Simulation summary

HSE06 gives Sr substituting for Zn in non-crystalline O0.5714In0.1429Ga0.1429Zn0.1429 (remark: this method failed its lab check; a learned potential made the glass; the carrier often lies away from the defect) a standard deviation over sites of the transition level above valence band (+1/0) of 0.18 eV.
HSE06 predicts that an Ag interstitial defect in non-crystalline O0.4545Hf0.1818Si0.1818N0.1818 (remark: this method failed its lab check in oxides; a learned potential made the glass) has a standard deviation over sites of the transition level above valence band (+1/0) of 0.35 eV, a standard deviation over sites of the transition level above valence band (0/-1) of 0.41 eV and a standard deviation over sites of the transition level above valence band (+1/-1) of 0.34 eV.
HSE06 predicts that Cl substituting for O in non-crystalline O0.6667Te0.3333 (remark: this method failed its lab check; a learned potential made the glass) has a standard deviation over sites of the transition level above valence band (+1/0) of 0.22 eV.
HSE06 gives Tl substituting for Al in non-crystalline O0.6Al0.4 (remark: this method failed its lab check; a learned potential made the glass) a standard deviation over sites of the transition level above valence band (0/-1) of 0.46 eV, a standard deviation over sites of the transition level above valence band (-1/-2) of 0.46 eV and a standard deviation over sites of the transition level above valence band (0/-2) of 0.31 eV.